According to PBEsol ΔSCF on r²SCAN+rVV10 geometries, a C atom (bonded to 2 O, and to O and Zr of the surface) of intact adsorbed CO2 on hydroxylated monoclinic ZrO₂(1̄11) surface (4.5 bridging OH/nm²) (adsorbate coverage of 0.75 per nm²) (remark: not checked against measurements; a bond of the surface opens; less sure, as electrons probably drifted into a level that the hole pulls down) has a core-level C 1s binding-energy shift (relative to C bonded to 2 O in gaseous CO2) of -3.20 eV. According to r²SCAN ΔSCF on r²SCAN+rVV10 geometries, a C atom (bonded to 2 H, C and Zn; C-C 1.53 Å, C-Zn 1.96 Å) of intact adsorbed ZnEt2 on fluorinated (1̄11) facet of m-HfO₂ (θ_F = 18.3 nm⁻²) (adsorbate coverage of 0.76 per nm²) (remark: not checked against measurements; the surface is metastable, as it has a lower form; a bond of the surface opens) has a core-level C 1s binding-energy shift (relative to C bonded to 2 H, C and Zn in gaseous ZnEt2) of 0.18 eV, an initial-state part of the C 1s shift (relative to C bonded to 2 H, C and Zn in gaseous ZnEt2) of 1.46 eV and a final-state (screening) part of the C 1s shift (relative to C bonded to 2 H, C and Zn in gaseous ZnEt2) of -1.28 eV. According to HSE06 ΔSCF on r²SCAN+rVV10 geometries, a C atom (in C12H33N4Zr; bonded to 3 H and C; C-C 1.52 Å; one of 3 alike) of reacted Zr(NEtMe)4 (turned into C12H33N4Zr (with H from the slab, on O)) on non-crystalline Al₂O₃ carrying 7.2 OH per nm² of surface (adsorbate coverage of 0.45 per nm²) (remark: not checked against measurements; one small patch, and a learned potential made the glass; the surface is metastable, as it has a lower form; other products may be lower) has a core-level C 1s binding-energy shift (relative to C bonded to 3 H and C in gaseous Zr(NEtMe)4) of 0.17 eV. According to PBEsol ΔSCF on r²SCAN+rVV10 geometries, a C atom (in C12H15Hf; bonded to 3 H and C; one of 2 alike) of the adsorbed product of the step O-Hf(MeCp)2(OMe)* → O-HfH(MeCp)2* + H2C=O (earlier: Hf(MeCp)2Me(OMe) binds at O-H and loses Me as CH4) on α-cristobalite SiO₂(101) surface with 4.9 single silanol groups per nm² (adsorbate coverage of 0.61 per nm²) (remark: not checked against measurements; the product may have lower forms) has a core-level C 1s binding-energy shift (relative to C bonded to 3 H and C in gaseous Hf(MeCp)2Me(OMe)) of 0.08 eV. According to RPBE ΔSCF on r²SCAN+rVV10 geometries, a C atom (bonded to H and 2 C, and to W of the surface; C-C 1.44 to 1.45 Å, C-surface W 2.52 Å; one of 2 alike) of intact adsorbed benzaldehyde on adsorbate-free W(110) (adsorbate coverage of 0.88 per nm²) (remark: not checked against measurements) has a core-level C 1s binding-energy shift (relative to C bonded to H and 2 C in gaseous benzaldehyde, a mean over 2 such atoms, after adding the adsorbate-free surface's work function) of -1.22 eV. At the PBEsol ΔSCF on r²SCAN+rVV10 geometries level, a C atom (bonded to 2 H, O and C) of intact adsorbed EtOH on hydroxyl-covered anatase TiO₂(001) with a terminal OH density of 4.7 × 10¹⁴ cm⁻² (adsorbate coverage of 0.78 per nm²) (remark: not checked against measurements; the real surface's full reconstruction is left out) shows a core-level C 1s binding-energy shift (relative to C bonded to 2 H, O and C in gaseous EtOH) of -0.13 eV. At the HSE06 ΔSCF on r²SCAN+rVV10 geometries level, a C atom (bonded to H and 2 C, and to La of the surface) of intact adsorbed acetylacetone (enol) on clean hexagonal La₂O₃(0001) (adsorbate coverage of 0.83 per nm²) (remark: not checked against measurements; at best metastable, as a reacted form is lower; a little less sure, as it converged slowly) shows a core-level C 1s binding-energy shift (relative to C bonded to H and 2 C in gaseous Hacac) of -1.87 eV. According to r²SCAN ΔSCF on r²SCAN+rVV10 geometries, a C atom (in C2H6Al; bonded to 3 H and Al; one of 2 alike) of the adsorbed product of the step N-H* + AlMe3 → N-AlMe2* + CH4 on TiN(111) with a complete NH monolayer at the would-be N positions (adsorbate coverage of 1.08 per nm²) (remark: not checked against measurements; an idealized termination; the product may have lower forms; the hole is probably overscreened in this small cell) has a core-level C 1s binding-energy shift (relative to C bonded to 3 H and Al in gaseous AlMe3, after adding the adsorbate-free surface's work function) of -3.05 eV and a final-state (screening) part of the C 1s shift (relative to C bonded to 3 H and Al in gaseous AlMe3, after adding the adsorbate-free surface's work function) of -1.62 eV. According to r²SCAN ΔSCF on r²SCAN+rVV10 geometries, a C atom (in C4H13N2Si; bonded to N and 3 C) of the adsorbed product of the step N-SiH2(NHtBu)* + NH2 → N-SiH(NH2)(NHtBu)* + H (earlier: SiH2(NHtBu)2 binds at N-H and loses NHtBu as tBuNH2) on β-Si3N4(0001) with 6.0 NH2 and 6.0 NH per nm² (coverage 0.67 per nm²) (remark: not checked against measurements; the product may have lower forms) has a core-level C 1s binding-energy shift (relative to C bonded to N and 3 C in gaseous SiH2(NHtBu)2) of -1.11 eV, an initial-state part of the C 1s shift (relative to C bonded to N and 3 C in gaseous SiH2(NHtBu)2) of -0.33 eV and a final-state (screening) part of the C 1s shift (relative to C bonded to N and 3 C in gaseous SiH2(NHtBu)2) of -0.78 eV. According to PBEsol ΔSCF on r²SCAN+rVV10 geometries, a C atom (bonded to 3 H and C; one of 2 alike) of intact adsorbed SiH3(NEt2) on adsorbate-free Mo(110) (adsorbate coverage of 0.89 per nm²) (remark: not checked against measurements; at best metastable, as a reacted form is lower; the hole is probably overscreened in this small cell; a charge-transfer final state, so the main line may lie higher) has a core-level C 1s binding-energy shift (relative to C bonded to 3 H and C in gaseous SiH3(NEt2), after adding the adsorbate-free surface's work function) of -0.54 eV. According to r²SCAN ΔSCF on HSE06 geometries, a C atom (bonded to 4 Si at 1.86 to 1.90 Å; 3.2 Å from the defect's centre; 6.8 Å into the 4H-SiC from the other interface) at Si on C's site (charge 0; 6.8 Å into the 4H-SiC from the interface) in a stack of SiO2 on 4H-SiC(11-20) (remark: atoms' shifts narrowly missed their lab check; one small model of the interface) has a core-level C 1s binding-energy shift (relative to the same atom without the defect) of -0.04 eV. According to r²SCAN ΔSCF on r²SCAN+rVV10 geometries, a C atom (bonded to H, 2 C and Ru; C-C 1.41 to 1.43 Å, C-Ru 2.27 Å; one of 5 alike) of intact adsorbed RuCp2 on adsorbate-free Rh(111) (adsorbate coverage of 1.01 per nm²) (remark: not checked against measurements; partly dissociated, with a bond stretched by over 18%; at best metastable, as a reacted form is lower) has a core-level C 1s binding-energy shift (relative to C bonded to H, 2 C and Ru in gaseous RuCp2, after adding the adsorbate-free surface's work function) of -0.45 eV, an initial-state part of the C 1s shift (relative to C bonded to H, 2 C and Ru in gaseous RuCp2, after adding the adsorbate-free surface's work function) of 1.86 eV and a final-state (screening) part of the C 1s shift (relative to C bonded to H, 2 C and Ru in gaseous RuCp2, after adding the adsorbate-free surface's work function) of -2.31 eV. At the PBEsol ΔSCF on r²SCAN+rVV10 geometries level, a C atom (in C6H6N; bonded to H and 2 C, and to Ru of the surface; C-C 1.43 to 1.44 Å, C-surface Ru 2.17 Å; one of 3 alike) of the adsorbed product of the step aniline → NHPh* + H* (aniline dissociates at a bond to H) on bare Ru(0001) (coverage 0.99 per nm²) (remark: not checked against measurements; the product may have lower forms) shows a core-level C 1s binding-energy shift (relative to C bonded to H and 2 C in gaseous aniline, C-C 1.39 to 1.40 Å, after adding the adsorbate-free surface's work function) of -0.50 eV. At the r²SCAN ΔSCF on r²SCAN+rVV10 geometries level, a C atom (in C6H14O3V; bonded to 3 H and C; one of 4 alike) of the adsorbed product of the step Si-H* + VO(OiPr)3 → Si-VO(OiPr)2* + iPrOH on 2×1-reconstructed Si(100) slab with both atoms of every dimer singly H-terminated (adsorbate coverage of 0.85 per nm²) (remark: not checked against measurements; the product may have lower forms) shows a core-level C 1s binding-energy shift (relative to C bonded to 3 H and C in gaseous VO(OiPr)3) of -0.57 eV, an initial-state part of the C 1s shift (relative to C bonded to 3 H and C in gaseous VO(OiPr)3) of 0.50 eV and a final-state (screening) part of the C 1s shift (relative to C bonded to 3 H and C in gaseous VO(OiPr)3) of -1.07 eV. At the r²SCAN ΔSCF on r²SCAN+rVV10 geometries level, a C atom (in C2H6In; bonded to 3 H and In; C-In 2.15 Å) of reacted InMe3 (split into C2H6In (on F and O) and CH3 (on Zn)) on fluorinated wurtzite ZnO(10-10), with 11.9 F per nm² (coverage 0.75 per nm²) (remark: not checked against measurements; the surface is metastable, as it has a lower form; other products may be lower) shows a core-level C 1s binding-energy shift (relative to C bonded to 3 H and In in gaseous InMe3) of 0.75 eV, an initial-state part of the C 1s shift (relative to C bonded to 3 H and In in gaseous InMe3) of 1.97 eV and a final-state (screening) part of the C 1s shift (relative to C bonded to 3 H and In in gaseous InMe3) of -1.22 eV. At the PBEsol ΔSCF on r²SCAN+rVV10 geometries level, a C atom (in C4H10AlO; bonded to 3 H and Al) of the adsorbed product of the step O-H* + AlMe2(OiPr) → O-AlMe(OiPr)* + CH4 on hydroxylated β-Ga2O3(010), with 5.8 terminal OH and 5.8 bridging OH per nm² (coverage 0.73 per nm²) (remark: not checked against measurements; the product may have lower forms) shows a core-level C 1s binding-energy shift (relative to C bonded to 3 H and Al in gaseous AlMe2(OiPr)) of -1.27 eV.